First-principles data

Mg2CdZn3O6 (Cm), -2.25% uniaxial strain along [001]
functional: r²SCAN
remark: doubtful: two programs disagree under PBEsol
hole mass (harmonic mean over directions): 0.915 m_e

Ti2ZrBa3O9 (Cmmm, no. 65)
functional: rigid-ion Morse (force field)
volume: 13.5 Å³/atom

NbGaGe2 (P63mc, no. 186)
functional: GGA-PBE
density: 6.486 g/cm³
mean distance to the nearest neighbour: 2.601 Å
lattice constant a: 4.137 Å
lattice constant c: 10.63 Å
mean distance from the Nb site to its 7 nearest neighbours: 2.738 Å

La2HgSnO6 (R-3)
functional: SevenNet-l3i5 (machine-learned potential)
lowest optical phonon at the zone centre (negative if imaginary): 56.40 cm⁻¹